Calculated properties

Calculations on Br in an interstitial position (Brᵢ) in orthorhombic LaInO₃ with r²SCAN yield a change in the cell's net magnetic moment due to a single bromine interstitial of 1 μ_B.
Calculations on orthorhombic Sc₁₁Ga₂₀MoO₄₈ (F222, orthorhombic) with HSE yield a theoretical E_g of 2.1 eV.
With r²SCAN, we obtain for a (113) slab of orthorhombic Ti₃Mo₃B₄ (Amm2, orthorhombic) an E_surf of 3.2 J/m^2.
Calculations on hexagonal PaPt₂Al (P6₃/mmc, hexagonal) with r²SCAN yield a formation energy per atom of -1.1 eV per atom.
Calculations on monoclinic MgZn₃O₄ (Cm, monoclinic) with r²SCAN yield a net magnetic moment μ of 0.0 Bohr magnetons per atom.
With r²SCAN, we obtain for Cs2CeO3 (Cmc21) a mass per unit volume of 5.22 g/cc, a decomposition energy ΔE_d (compound minus competing phases) of -37 meV per atom and a cohesion energy of 4.83 eV per atom.
With r2SCAN+rVV10, we obtain for NaAuTe (F-43m) (no spin) a mass per unit volume of 7.59 g/cc, a cohesion energy of 2.90 eV per atom and an electronic density of states at the Fermi level N(E_F) of 0.007 per eV per atom.
With r2SCAN+rVV10, we obtain for orthorhombic Rb₂Ag₂HfSe₄ (C222, orthorhombic) a cell volume per atom of 29 Å³ per atom.
With r2SCAN+rVV10, we obtain for PbZrO3 (R-3) a mass per unit volume of 7.00 g/cc, a decomposition energy ΔE_d (compound minus competing phases) of 89 meV per atom and a cohesion energy of 6.23 eV per atom. Measurements on PbZrO3 (Pbam) find a density of 8.3 g/cm³.
Calculations on hexagonal Rh₆In₃Sn₂B₂ (P6̄2m, hexagonal) with r²SCAN yield a cell volume per atom of 16 Å³ per atom.
With G0W0 from r2SCAN, we obtain for rhombohedral ScIn₃S₆ (R3, rhombohedral) (start: r²SCAN) a minimum direct gap from r²SCAN-based G₀W₀ of 2.61 eV and a difference between the direct and fundamental band gaps (G0W0 from r2SCAN) of 0.14 eV.
Calculations on tetragonal Ni₈Pt (I4/mmm, tetragonal) with r²SCAN yield a formation energy per atom of 0.0 eV per atom.
With r²SCAN, we obtain for hexagonal CaRh₆GeAs₃ (P6̄m2, hexagonal) a cell volume per atom of 15 Å³ per atom.
Calculations on rhombohedral V₂CN (R3̄m, rhombohedral) with r²SCAN yield a mass per unit volume of 6.00 g/cc, a cohesion energy of 6.30 eV per atom and an electronic density of states at the Fermi level N(E_F) of 0.441 per eV per atom.
Calculations on the (011) surface of W11Al4 (P-1) with r²SCAN yield an E_vac − E_F of 4.1 eV.
Calculations on Mg in an interstitial position (Mgᵢ) in cubic YZr₃N₄ (Pm3̄m, cubic) with r²SCAN (remark: sensitive to the k-mesh) yield an E_b of one added Mg atom of -7.68 eV and a voltage on addition of one Mg atom of -3.84 V.
Calculations on a Sb atom occupying a Sn lattice site (SbSn) in tetragonal MgBeSn₂P₄ (I4̄, tetragonal) with the study of a defect (r2SCAN, along one configuration coordinate) yield a FWHM of the defect emission band at 300 K of 0.29 eV and a Huang-Rhys factor of the defect of 7.4.
With r2SCAN+rVV10, we obtain for C in an interstitial position (Cᵢ) in monoclinic Sn₅Te₇ (C2/m, monoclinic) an excess volume of the cell with one added C atom over the pristine cell of 25.9 Å^3 and a change in the cell's net magnetic moment due to a single carbon interstitial of 0.00 μ_B.
Calculations on the (10-11) surface of PtGe64 (R-3m) with r²SCAN yield an E_surf of 1.0 J/m^2.
Calculations on hexagonal GdMgIn (P6̄2m, hexagonal) with r²SCAN yield a theoretical E_g of 0.0 eV.
With r²SCAN, we obtain for a (201) slab of monoclinic K₂Mo₃O₁₀ (C2/c, monoclinic) an E_surf of 0.3 J/m^2.
With r2SCAN+rVV10, we obtain for rhombohedral CdClF (R3̄m, rhombohedral) a cell volume per atom of 19 Å³ per atom.
Calculations on a (101̄0) slab of hexagonal Zr₃N (P6₃/mmc, hexagonal) with r²SCAN yield an E_vac − E_F of 3.7 eV.
Calculations on a (100) slab of tetragonal Ta₄Ir (I4/m, tetragonal) with r²SCAN yield an E_vac − E_F of 3.8 eV.